Computed values

formula  symmetry  system  functional  γ_surf [J m-2]
SrCaNiZn  R3m  (11-20) surface, 8.3 Å film  r2SCAN+rVV10  0.8